Simulation summary

| crystal | space group | method | result |
|---|---|---|---|
| orthorhombic SrCaCu intermetallic | Pnma | DFT-r2SCAN | density 3.28 g/cm^3; formation energy with respect to competing phases 85 meV atom⁻¹; cohesive energy 2.58 eV per atom; D(EF) 0.68 per eV per atom |
| tetragonal tantalum nickel germanide (Ta5Ni2Ge3) | P4/mbm | DFT-r2SCAN | mean atomic volume 15 Å^3/atom |
| Sr3Ga5 | P-62m | DFT-r2SCAN | ΔEf -0.4 eV per atom |
| GdBi | Fm-3m | DFT-r2SCAN | G-modulus 35 GPa; Young's modulus (Y) 86 GPa |
| AlNb2Ti2C3 MAX phase | - | DFT-r2SCAN | ΔEf -0.8 eV per atom |
| trigonal potassium niobium selenide (KNb6Se8) | P-3 | DFT-r2SCAN | density 6.51 g/cm^3; formation energy with respect to competing phases -2 meV atom⁻¹; cohesive energy 5.06 eV per atom; D(EF) 0.15 per eV per atom |
| NaAgCdSe2 | P3m1 | DFT-HSE06 | theoretical bandgap energy 0.7 eV |
| tetragonal cesium yttrium fluoride (Cs2YF5) | P4/mmm | DFT-r2SCAN | net magnetization 0.0 μB per atom |
| triclinic CuMnP2O8 | P-1 | DFT-r2SCAN | density 3.96 g/cm^3; formation energy with respect to competing phases 15 meV atom⁻¹; cohesive energy 5.04 eV per atom |
| tetragonal yttrium ruthenium germanide (YRu2Ge2) | I4/mmm | DFT-PBE | density 8.07 g/cm^3; formation energy with respect to competing phases -66 meV atom⁻¹; cohesive energy 5.67 eV per atom; D(EF) 0.55 per eV per atom |
| Sc4AsP2 | C2/c | DFT-r2SCAN | density 3.54 g/cm^3; formation energy with respect to competing phases 77 meV atom⁻¹; cohesive energy 5.07 eV per atom; D(EF) 0.40 per eV per atom |
| tetragonal cesium manganese arsenide (CsMnAs) | P4/nmm | DFT-r2SCAN | ΔEf -0.7 eV per atom |
| monoclinic promethium lutetium oxide (PmLuO3) | Cm | DFT-PBEsol | mean atomic volume 14 Å^3/atom |
| monoclinic silver bismuth chloride (Ag3BiCl6) | C2/m | DFT-r2SCAN | net magnetization 0.0 μB per atom |
| orthorhombic Y3AsTe2Cl2 | Immm | r²SCAN+rVV10 | theoretical bandgap energy 0.7 eV |
| hexagonal cesium potassium iron oxide (CsKFe4O7) | P6_3mc | DFT-HSE06 | highest magnetic moment on any atom 3.69 μ_B; μ_0M_s 0.00 T |